Calculated properties

Task: estimate the B3LYP-D4/C-PCM result for the second transition state in the aqueous cleavage of the Ge-O bond of Ge(OH)-OGeOH (a cluster model of GeO) by H3PO4 (3 further explicit waters, etchant at 1 mol/L, associative path; at this point: H transfer).
Answer: length of the Ge–O bond to the leaving group 1.946 Å and imaginary frequency (absolute value) 758 cm^-1

Task: estimate the B3LYP-D4/C-PCM result for the fifth intermediate in the aqueous cleavage of the Ge-O bond of GeF3-OSi(OH)3 (a cluster model of a silicate of Ge) by H3PO4 (3 further explicit waters, etchant at 1 mol/L, associative path; at this point: adduct).
Answer: length of the Ge–O bond to the leaving group 1.993 Å